First-principles data

a-HfO2 with OH coverage of 6.7 nm⁻², N atom (bonded to 3 H, and to Hf of the surface) of intact adsorbed NH3, 0.84 nm⁻² coverage; PBEsol ΔSCF on r²SCAN+rVV10 geometries (remark: its lab check passed, but had no case like this; one small patch, and a learned potential made the glass); N 1s XPS peak position on a binding-energy scale zeroed at the adsorbate-free surface's vacuum level and calibrated with one measured line 405.06 eV
bare TiSi2 (001) substrate (C54 phase), N atom (bonded to O and N, and to Si and Ti of the surface) of intact adsorbed N2O, 0.64 nm⁻² coverage; r²SCAN ΔSCF on r²SCAN+rVV10 geometries (remark: its lab check passed, but had no case like this; the thin slab distorts; the surface is metastable, as it has a lower form; at best metastable, as a reacted form is lower); N 1s binding energy (referenced to the Fermi level, calibrated to one measured line) 399.95 eV
β-Si3N4 (10-10) surface without adsorbates, surface N atom (bonded to 3 Si, and to Al of the adsorbate; 0.1 Å below the adsorbate-free surface's top heavy atom) beside reacted AlMe2Cl (split into CH3Al (on N), CH3 (on Si) and Cl (on Si)), 0.76 nm⁻² coverage; PBEsol ΔSCF on r²SCAN+rVV10 geometries (remark: its lab check passed, but had no case like this; other products may be lower); N 1s XPS peak position on a binding-energy scale zeroed at the adsorbate-free surface's vacuum level and calibrated with one measured line 404.28 eV; N 1s core-level shift with respect to the substrate line 0.62 eV
(NH2 + H)/Si(100)-(2×1) (one pair per dimer, all NH2 on one side of the row), surface N atom (bonded to 3 H and Si; donating an H bond to Br, donating an H bond to N; level with the adsorbate-free surface's top heavy atom) beside reacted HBr (split into Br (with no bond to the surface) and H (on N)), 0.85 nm⁻² coverage; HSE06 ΔSCF on r²SCAN+rVV10 geometries (remark: its lab check passed, but had no case like this; other products may be lower); N 1s XPS peak position on a binding-energy scale zeroed at the adsorbate-free surface's vacuum level and calibrated with one measured line 404.73 eV
bare, unpassivated (-111) surface of the monoclinic polymorph of ZrO2, N atom (in C6H18HfN3; bonded to 2 C and Hf) of the adsorbed product of the step Hf(NMe2)4 → Hf(NMe2)3* + NMe2*, 0.75 nm⁻² coverage; HSE06 ΔSCF on r²SCAN+rVV10 geometries (remark: its lab check passed, but had no case like this; the product may have lower forms); N 1s XPS peak position on a binding-energy scale zeroed at the adsorbate-free surface's vacuum level and calibrated with one measured line 402.77 eV
adsorbate-free Mo (110) facet, N atom (bonded to 2 H and N, and to Mo of the surface; one of 2 alike) of intact adsorbed N2H4, 0.89 nm⁻² coverage; RPBE ΔSCF on r²SCAN+rVV10 geometries; N 1s binding energy (referenced to the Fermi level, calibrated to one measured line) 401.08 eV
a-SiO2 with OH coverage of 4.1 nm⁻², N atom (in C12H34N4Zr; bonded to H, 2 C and Zr) of reacted Zr(NEtMe)4 (turned into C12H34N4Zr (with H2 from the slab, on O)), 0.69 nm⁻² coverage; r²SCAN ΔSCF on r²SCAN+rVV10 geometries (remark: its lab check passed, but had no case like this; one small patch, and a learned potential made the glass; the surface is metastable, as it has a lower form; other products may be lower); N 1s XPS peak position on a binding-energy scale zeroed at the adsorbate-free surface's vacuum level and calibrated with one measured line 406.04 eV
bare (10-10) face of AlN, surface N atom (bonded to H and 3 Al; level with the adsorbate-free surface's top heavy atom) beside reacted EtOH (split into C2H5O (on Al) and H (on N)), 1.08 nm⁻² coverage; r²SCAN ΔSCF on r²SCAN+rVV10 geometries (remark: its lab check passed, but had no case like this; other products may be lower); N 1s XPS peak position on a binding-energy scale zeroed at the adsorbate-free surface's vacuum level and calibrated with one measured line 402.18 eV; N 1s core-level shift with respect to the substrate line 1.08 eV; initial-state component of the N 1s binding energy shift with respect to the substrate line 0.31 eV; core-hole screening contribution to the N 1s BE shift relative to the substrate signal 0.77 eV
amorphous InGaZnO4 with 6.9 OH per nm², N atom (bonded to 2 C and Si, and to Zn of the surface) of intact adsorbed SiMe2(NMe2)2, coverage 0.86 per nm²; HSE06 ΔSCF on r²SCAN+rVV10 geometries (remark: its lab check passed, but had no case like this; one small patch, and a learned potential made the glass; the surface is metastable, as it has a lower form; a bond of the surface opens); N 1s XPS peak position on a binding-energy scale zeroed at the adsorbate-free surface's vacuum level and calibrated with one measured line 404.10 eV
(2×2) phase of fcc-site O on Ir(111) at 1/4 ML coverage, N atom (bonded to N and C) of intact adsorbed benzotriazole, 0.98 nm⁻² coverage; RPBE ΔSCF on r²SCAN+rVV10 geometries (remark: its lab check passed, but had no case like this); N 1s binding energy (referenced to the Fermi level, calibrated to one measured line) 398.70 eV
pseudomorphic Al0.25Ga0.75N on GaN(0001), mean line of the regular N atoms inside the GaN in a stack; r²SCAN ΔSCF on HSE06 geometries (remark: one small model of the interface; the alloy is an ordered stand-in); E_VBM(GaN) − E_CL(N 1s), calibrated to one measured line 395.71 eV
bare (110) face of RuAl, N atom (in N2; bonded to N, and to Ru of the surface) of reacted N2O (split into N2 (on Ru) and O (on Al and Ru)), 1.00 nm⁻² coverage; r²SCAN ΔSCF on r²SCAN+rVV10 geometries (remark: its lab check passed, but had no case like this; other products may be lower); N 1s binding energy (referenced to the Fermi level, calibrated to one measured line) 400.33 eV
clean NiSi(010) surface (indexed in Pnma with b as the shortest axis), N atom (in H7NSi3; bonded to 3 Si, and to Si of the surface) of reacted trisilylamine (split into H7NSi3 (on Ni and Si), H (on Si) and H (on Ni)), 0.89 nm⁻² coverage; r²SCAN ΔSCF on r²SCAN+rVV10 geometries (remark: its lab check passed, but had no case like this; the thin slab distorts; the surface is metastable, as it has a lower form; other products may be lower); N 1s binding energy (referenced to the Fermi level, calibrated to one measured line) 398.41 eV
bare (100) face of TiN, surface N atom (bonded to 5 Ti, and to Ga of the adsorbate; 0.1 Å above the adsorbate-free surface's top heavy atom) beside intact adsorbed GaEt3, 0.86 nm⁻² coverage; PBEsol ΔSCF on r²SCAN+rVV10 geometries (remark: its lab check passed, but had no case like this); N 1s binding energy (referenced to the Fermi level, calibrated to one measured line) 397.38 eV; N 1s core-level shift with respect to the substrate line -0.05 eV
clean (101) face of TiO2 in the anatase structure, N atom (in C2H6N; bonded to 2 C, and to Ti of the surface) of the adsorbed product of the step Hf(NMe2)4 → Hf(NMe2)3* + NMe2*, 0.86 nm⁻² coverage; r²SCAN ΔSCF on r²SCAN+rVV10 geometries (remark: its lab check passed, but had no case like this; the product may have lower forms); N 1s XPS peak position on a binding-energy scale zeroed at the adsorbate-free surface's vacuum level and calibrated with one measured line 402.87 eV
gaseous trihydrido(trimethylamine)aluminium (AlH3(NMe3)), N atom (bonded to 3 C and Al), single molecule in vacuum; r²SCAN ΔSCF on r²SCAN+rVV10 geometries (remark: its lab check passed, but lacked some of these elements); N 1s core ionization energy (vacuum-level reference, calibrated using one measured peak) 406.57 eV; shift in N 1s core ionisation energy relative to nitrogen attached to 3 H in NH3 gas 1.05 eV; N 1s binding-energy shift excluding final-state relaxation, relative to N coordinated to 3 H in gaseous NH3 2.57 eV; core-hole screening part of the N 1s CLS relative to N coordinated to 3 H in an isolated NH3 molecule -1.52 eV
bare Ge(100), with buckled dimers (p(2×2)), N atom (in C2H6N; bonded to 2 C, and to Ge of the surface) of the adsorbed product of the step SiMe3(NMe2) → SiMe3* + NMe2*, coverage 0.78 per nm²; PBEsol ΔSCF on r²SCAN+rVV10 geometries (remark: its lab check passed, but had no case like this; the product may have lower forms); N 1s XPS peak position on a binding-energy scale zeroed at the adsorbate-free surface's vacuum level and calibrated with one measured line 402.63 eV
Ru(0001), with a quarter layer of O in hcp hollows (2×2), N atom (bonded to 3 C) of intact adsorbed NEt3, coverage 0.99 per nm²; RPBE ΔSCF on r²SCAN+rVV10 geometries (remark: its lab check passed, but had no case like this); N 1s binding energy (referenced to the Fermi level, calibrated to one measured line) 398.73 eV
bare Rh(111), N atom (in N2; bonded to N) of reacted N2O (split into N2 (on Rh) and O (on Rh)), coverage 1.01 per nm²; r²SCAN ΔSCF on r²SCAN+rVV10 geometries (remark: other products may be lower); N 1s binding energy (referenced to the Fermi level, calibrated to one measured line) 398.98 eV
gaseous tetrakis(ethylmethylamido)zirconium (Zr(NEtMe)4), N atom (bonded to 2 C and Zr; one of 4 alike), single molecule in vacuum; RPBE ΔSCF on r²SCAN+rVV10 geometries (remark: its lab check passed, but lacked some of these elements); N 1s core ionization energy (vacuum-level reference, calibrated using one measured peak) 402.59 eV; shift in N 1s core ionisation energy relative to nitrogen attached to 3 H in NH3 gas -2.93 eV
gaseous pyrrolidine, N atom (bonded to H and 2 C), single molecule in vacuum; HSE06 ΔSCF on r²SCAN+rVV10 geometries; N 1s core ionization energy (vacuum-level reference, calibrated using one measured peak) 404.58 eV; shift in N 1s core ionisation energy relative to nitrogen attached to 3 H in NH3 gas -0.94 eV
gaseous tris(dimethylamino)arsine (As(NMe2)3), N atom (bonded to 2 C and As; one of 3 alike), isolated molecule; HSE06 ΔSCF on r²SCAN+rVV10 geometries (remark: its lab check passed, but lacked some of these elements); N 1s core ionization energy (vacuum-level reference, calibrated using one measured peak) 403.68 eV; shift in N 1s core ionisation energy relative to nitrogen attached to 3 H in NH3 gas -1.84 eV
bare (110) face of NiAl, N atom (bonded to H and 2 C, and to Al of the surface) of intact adsorbed HNMe2, 1.08 nm⁻² coverage; RPBE ΔSCF on r²SCAN+rVV10 geometries (remark: its lab check passed, but had no case like this); N 1s binding energy (referenced to the Fermi level, calibrated to one measured line) 400.33 eV
bare W(110), N atom (bonded to N, and to 3 W of the surface; one of 2 alike) of intact adsorbed N2, coverage 0.88 per nm²; r²SCAN ΔSCF on r²SCAN+rVV10 geometries (remark: its lab check passed, but had no case like this); N 1s binding energy (referenced to the Fermi level, calibrated to one measured line) 398.52 eV
hydroxylated bixbyite In2O3(111), with 3.4 bridging OH per nm², N atom (in C9H24HfN3; bonded to 2 C and Hf) of the adsorbed product of the step O-H* + Hf(NEtMe)4 → O-Hf(NEtMe)3* + HNEtMe, coverage 0.56 per nm²; PBEsol ΔSCF on r²SCAN+rVV10 geometries (remark: its lab check passed, but had no case like this; the product may have lower forms); N 1s XPS peak position on a binding-energy scale zeroed at the adsorbate-free surface's vacuum level and calibrated with one measured line 401.62 eV